First-principles data

## tetragonal Co2Rh2Y4BC in I4/mmm, uniaxially strained by -1.5% along [001]
HSE06 results
near-Fermi-level density of states (DOS, window half-width ≈ 0.2 eV): 0.302 states/eV per atom
spin polarization P close to the Fermi level: -0.15 %
maximum site-projected spin moment: 1.439 Bohr magnetons

## hexagonal Ni5Mn in P-62m, -0.75% (0001) biaxial strain
HSE06 results
near-Fermi-level density of states (DOS, window half-width ≈ 0.2 eV): 0.368 states/eV per atom
spin polarization P close to the Fermi level: -36.56 %
maximum site-projected spin moment: 4.023 Bohr magnetons

## trigonal Hg2MgS3 in P-3m1, in the MgHg2Se3 lattice
SCAN+rVV10 results
remark: doubtful: the average over energy may be far from the value at the Fermi level itself, and can even change the other way
near-Fermi-level density of states (DOS, window half-width ≈ 0.2 eV): 0.370 states/eV per atom

## tetragonal FeSi2
PBEsol+SOC results
near-Fermi-level density of states (DOS, window half-width ≈ 0.2 eV): 0.394 states/eV per atom

## tetragonal NbZr5Si4 in P4/m
r²SCAN results
near-Fermi-level density of states (DOS, window half-width ≈ 0.2 eV): 0.596 states/eV per atom

## tetragonal ZrSc2MgO in P4/mmm
PBEsol results
near-Fermi-level density of states (DOS, window half-width ≈ 0.2 eV): 0.586 states/eV per atom

## Zr2NiAs2 in P63/mmc
PBEsol+SOC results
near-Fermi-level density of states (DOS, window half-width ≈ 0.2 eV): 0.198 states/eV per atom

## orthorhombic ZnAu2GeS2Se2 in Fmm2
r²SCAN results
near-Fermi-level density of states (DOS, window half-width ≈ 0.2 eV): 0.039 states/eV per atom

## AlCu7 in P-6m2
r²SCAN results
near-Fermi-level density of states (DOS, window half-width ≈ 0.2 eV): 0.241 states/eV per atom

## tetragonal ordered Ba3Mg0.5Hg0.5 in I4/mmm
vdW-DF-cx results
near-Fermi-level density of states (DOS, window half-width ≈ 0.2 eV): 1.340 states/eV per atom

## orthorhombic RhNiV2 in Cmcm, uniaxially strained by +3% along [100]
PBEsol results
near-Fermi-level density of states (DOS, window half-width ≈ 0.2 eV): 1.120 states/eV per atom
energy relative to the unstrained structure: 4.401 meV per atom
axial stress under uniaxial loading (tensile positive): 3.870 GPa

## hexagonal CuNiSr2 in P63/mmc
PBEsol results
near-Fermi-level density of states (DOS, window half-width ≈ 0.2 eV): 0.753 states/eV per atom
Voigt–Reuss–Hill shear modulus: 11.03 GPa
Hill-averaged Young's modulus: 29.04 GPa
c11: 63.44 GPa
c12: 26.05 GPa
c13: 10.93 GPa